## H_i point defect near the interface of a-Al₂O₃ on a-InGaZnO₄, host a-InGaZnO₄, depth from interface 2: 0.4 Å, bonded neighbors: 1 O at q = +1, 1 In at q = -1
TASK results
remark: one site in one model; one charge is only metastable; the glass itself may hold the carrier; its depth differs with its charge; the same calculation in HSE06 missed its lab check
(+1/-1) charge transition level above the VBM of amorphous InGaZnO₄: 2.70 eV

## oxygen-vacancy–hydrogen complex near the amorphous SiO₂/amorphous InGaZnO₄ interface (model no. 2), depth in a-InGaZnO₄ = 1.2 Å, relative to interface 1
HISS results
remark: one site in one model; one charge is only metastable; the glass itself may hold the carrier; the passivant doesn't stay bonded at the defect; the defect moves or rebonds away from this site; an unsure charge correction; its depth differs with its charge; the same calculation in HSE06 missed its lab check
(+3/+1) charge transition level above the VBM of amorphous InGaZnO₄: 3.78 eV